DFT results

OH-terminated α-quartz SiO2(0001) (geminal silanols, 9.7 OH/nm²), etch step (*O)2SiF2 + HF(g) + MeOH(g) → (*O)SiF3 + *OH + CH3OH(g) (HF breaking the Si-O back bond, with MeOH as the proton's relay), A_cell = 1.44 nm² by HSE06-D3(BJ)//r2SCAN+rVV10 (remark: not checked against measurements) → co-adsorption energy of the two reactant molecules (negative if bound) -1.40 eV, overall reaction energy (isolated reactants to isolated products) 0.09 eV, ΔE_rxn (separated reactants → separated products, best site found) -0.26 eV, final-state energy relative to the separated reactants (products still adsorbed) -0.36 eV